r2SCAN+rVV10 gives a neutral missing Ba atom in monoclinic Ba2SrPt7B2 (C2/m, #12) (supercell size: 36 atoms) a density of states within about 0.4 eV of the Fermi energy of 0.271 states/eV per atom.